cubic scandium oxide (Ia-3), substitutional Pd impurity at the Sc site (Pd_Sc), at the 8a Wyckoff position with 6 O nearest neighbours, average distance 2.12 Å by DFT (r2SCAN) => distance from the Pd atom to its nearest neighbour, O (charge -3) 2.09 Å, displacement of the Pd atom from the lattice site (charge -3) 1.10 Å